Simulation summary

At the DFT-r2SCAN level, Sc3InO6 in R-3 shows an enthalpy of formation of -3.31 eV/atom.

At the DFT (LDA) level, K2Li2TiTe4 in C222 shows an enthalpy of formation of -0.95 eV/atom.

According to TM, MgPb2Sn2S5 in Imm2 has an enthalpy of formation of -0.70 eV/atom.

According to N12, Sr2Cu3Al in Cm has an enthalpy of formation of 0.01 eV/atom.